DFT results

## florenskyite (TiFeP), (001) slab, film 6.7 angstroms in thickness
DFT (r2SCAN) results
remark: doubtful
surface energy γ: 2.2 J/m²

## barium lead zirconium oxide (BaPbZr2O6) (Imm2)
DFT (r2SCAN) results
harmonic mean of the directional hole effective masses: 1.225 m0

## In4PN3 (P6_3mc)
M05-2X results
computed energy gap: 3.0 eV

## Ru-Ni-Cu compound RuNi2Cu (P-6m2)
DFT (r2SCAN) results
lattice parameter along the a axis: 2.575 Å
length of lattice vector c: 8.109 Å

## Sr-Rh-Ag compound Sr4RhAg (C2/c), (110) slab, film 14.3 angstroms in thickness
N12 results
WF: 2.5 eV

## InGeTe3, substitutional phosphorus impurity at the tellurium site (PTe) in a sheet, 16.7% P-doped
hybrid DFT (HSE06) results
remark: doubtful
WF: 5.5 eV

## V-Co-Pt compound V5CoPt4 (P4/mmm), (110) slab, film 3.8 angstroms in thickness
r²SCAN+rVV10 results
surface energy γ: 3.0 J/m²

## V2NiAu (P4/mmm)
r²SCAN+rVV10 results
average DOS within approximately ±0.4 eV of the Fermi level: 0.966 states/eV per atom

## Cs2MoOBr5 (I4mm), F substituting for O, 1 in 4
r²SCAN+rVV10 results
remark: doubtful: the run may have ended in a false, metastable or unconverged electronic or spin state
computed largest gap near EF: 0.901 eV
computed ε(lowest unoccupied) − ε(highest occupied): 0.000 eV

## Mg3Cd3S5Te (Cm)
MN15-L results
computed largest gap near EF: 1.742 eV
computed ε(lowest unoccupied) − ε(highest occupied): 1.742 eV

## iron palladium antimonide (FePdSb4) (P2_1/c), (010) slab, film 12.7 angstroms in thickness
DFT (r2SCAN) results
remark: doubtful: the cells may differ in a second way, such as a distortion that only some of them made, so their differences needn't come from the stated change
WF: 4.3 eV

## platinum nickel silicide (PtNi3Si4) (P2_1/m), substitutional zinc impurity at the silicon site (ZnSi) (next to 6 Ni and 2 Si), 1 of 16 replaced
SevenNet-l3i5 (machine-learned potential) results
substitutional energy: 0.3 eV

## Cs2CoSeSF (P3m1)
r²SCAN+rVV10 results
remark: doubtful: a label or description may not fit the structure that was computed
average electron effective mass: 0.91 m0

## Ba-Sr-Zn compound Ba2SrZn, (110)-oriented slab, thickness ≈ 8 Å, Rb substituted for the outermost Ba
vdW-DF2 results
average DOS within approximately ±0.2 eV of the Fermi level: 0.953 states/eV per atom

## Be-Hf compound Be17Hf2 (R-3m), substitutional zirconium impurity at the hafnium site (ZrHf), 1 of 4 replaced
rVV10 results
substitutional energy: -0.1 eV

## Ca-Pt-Zn-Al compound CaPtZnAl2 (I4mm)
DFT-PBEsol results
average DOS within approximately ±0.2 eV of the Fermi level: 0.487 states/eV per atom